Simulation summary

Within r2SCAN+rVV10, YBiIrO₅ (Pmm2) is found to have a formation energy per atom of -1.99 eV atom⁻¹.